Computed values

LuO(OH) (lutetium oxyhydroxide) (Pnma, orthorhombic); r²SCAN; formation energy: -2.8 eV per atom
TiScY₂Ge₂ (Pccm, orthorhombic); r²SCAN; formation energy: -0.8 eV per atom
Pd₈MgSb₂ (Immm, orthorhombic); r²SCAN; formation energy: -0.5 eV per atom
Mn6Ti2N7 (P4/mmm); r²SCAN; formation energy: -0.9 eV per atom
CdIn₂S₄ (cadmium indium sulfide) (Fd3̄m, cubic); r²SCAN+rVV10; formation energy: -0.8 eV per atom
PbBiCu3O4 (P2/c); HSE; formation energy: -0.7 eV per atom
Sc2AsP (R-3m); LDA; formation energy: -1.5 eV per atom
Ga₂Ru₃Sb₅ (I4/mmm, tetragonal); r²SCAN+rVV10; formation energy: -0.2 eV per atom
PbLu15W7ReO48 (P1); r²SCANh; formation energy: -3.1 eV per atom
RhCaGe₃ (Pm3̄n, cubic); r²SCAN; formation energy: -0.6 eV per atom
IrKTe₃ (P2₁/m, monoclinic); r²SCAN+rVV10; formation energy: -0.5 eV per atom
KB₅C (P4mm, tetragonal); r²SCAN+rVV10; formation energy: -0.2 eV per atom
SnPdTe₃ (R3̄m, rhombohedral); r²SCAN+rVV10; formation energy: -0.3 eV per atom
Ti₂PdO₆ (P4₂/mnm, tetragonal); r²SCAN+U; formation energy: -2.4 eV per atom
PaNaF₆ (P4₂/m, tetragonal); r²SCAN+rVV10; formation energy: -3.9 eV per atom
BiCoTi (F4̄3m, cubic); r²SCAN; formation energy: -0.3 eV per atom